B2Ca3N4 in No. 221 was studied in DFT-r2SCAN, where its formation energy equals -1.3 eV per atom. Experiment gives B2Ca3N4 (phase not stated) a formation enthalpy of -1062.1 kJ/mol (298 K, oxide melt solution calorimetry).
Within r2SCAN+rVV10, ordered Sr0.5Ca0.5Se0.5S0.5 in No. 160 is found to have a formation energy of -2.4 eV per atom.
Within DFT-r2SCAN, LiBaAs in P-6m2 is found to have a formation energy of -1.1 eV per atom.
Within r2SCAN+U, Ca10O25V6 in No. 174 is found to have a formation energy of -3.0 eV per atom.